HSE06 hybrid DFT predicts that Hg2GeSiAs4 in I-4 has a theoretical band gap of 0.08 eV.
PBE0 predicts that SrMg2(PO4)2 in P-3 has an energy of formation of -2.85 eV per atom.
r2SCAN meta-GGA gives BaDyCuTe3 in Cmcm a density of 6.57 g/cm³ and an energy above competing phases of -31 meV/atom.
r2SCAN meta-GGA gives VCo2Ni in R-3m an energy of formation of -0.11 eV per atom.
r2SCAN meta-GGA gives MgZr6Sn in P-6m2 a net moment of 0.00 μB per atom.
r2SCAN meta-GGA gives the (310) surface of CsCl-type CeHg in Pm-3m a surface energy of 1.01 J/m².
r2SCAN meta-GGA gives Ruddlesden–Popper Ba3Sn2O7 an electron mass in the lightest direction of 0.33 mₑ, an electron mass in the heaviest direction of 0.61 mₑ, an electrons' distance to the next band at their edge of 1.90 eV, an electrons' least distance to the next band, among the states near their edge of 1.80 eV, a distance from the electrons' edge to the other spin's of 0.00 eV and a hole mass in the lightest direction of 2.50 mₑ.
r2SCAN+rVV10 predicts that NaLiBi in Pmmn has a shear modulus of 19 GPa and a Young's modulus of 47 GPa.
r2SCAN (on a learned potential's structures, which DFT didn't relax again where its forces were small, with any size correction from that potential's own relaxations) predicts that corundum-type Mg4Ta2O9 has a migration barrier for O by vacancies in all three directions of 1.82 eV.
r2SCAN meta-GGA gives NiPtSi2 in P21/m an energy of formation of -0.59 eV per atom.
r2SCAN meta-GGA predicts that Mg2Ag5In in Pbam has a bulk modulus of 82 GPa.
r2SCAN meta-GGA predicts that Y6In2O in Fm-3m has an energy of formation of -0.99 eV per atom.
r2SCAN+rVV10 gives La2Pt7In12 in P-6 a volume of 21.2 Å³ per atom.
r2SCAN meta-GGA gives the (111) surface of indium vanadate (InVO4) in P-1 a surface energy of 0.81 J/m².
r2SCAN meta-GGA gives Y4C5 in Pbam an elongation of the equilibrium shape of 1.15, a flatness of the equilibrium shape of 1.31, a share of the equilibrium shape on its main form of face of 41 %, a mean surface energy of the equilibrium shape of 1.20 J/m², a formation energy of a 5 nm particle of -0.311 eV per atom and a sphericity of the equilibrium shape of 0.90.
HSE06 hybrid DFT gives copper zinc silicon sulfide (Cu2ZnSiS4) in Pmn21 a theoretical band gap of 2.64 eV. In the lab, Cu2ZnSiS4 (Pmn21) shows a band gap of 2.94 eV (orthorhombic, wurtzite-derived).
revTPSS gives antiperovskite Sc3InN in Pm-3m an energy of formation of -1.21 eV per atom.
r2SCAN meta-GGA gives AgGa5O8 in F-43m a shear modulus of 41 GPa and a Young's modulus of 115 GPa.
r2SCAN meta-GGA gives yttrium orthoaluminate (YAlO3) in P63cm a density of 4.66 g/cm³, an energy above competing phases of 98 meV/atom and a cohesive energy of 6.79 eV/atom. As measured, YAlO3 (orthorhombic, Pnma) has a density of 5.35 g/cm³ (single crystal, undoped).
GGA-PBEsol gives Ni2Mn3O8 in C2/m a bulk modulus of 160 GPa.
r2SCAN meta-GGA gives Co7Al3 in C2/m a bulk modulus of 178 GPa.
r2SCAN+rVV10 gives Ag2MgSiTe4 in I-4 a shear modulus of 14 GPa and a Young's modulus of 37 GPa.
r2SCAN meta-GGA predicts that Zr24RuW7N48 in Cm has a volume of 12.5 Å³ per atom.
r2SCAN meta-GGA gives HfMnPt6 in P4/mmm a shear modulus of 97 GPa and a Young's modulus of 256 GPa.